First-principles data

According to HSE06@PBE, Ge2SiN4(010) surface (space group P21/m) (7.6 Å film) has an ionization potential (IP) of 6.75 eV. According to DFT (LDA), a sheet of WTeSe (space group Pm) (1 layer) (remark: doubtful) has an ionization potential (IP) of 4.97 eV.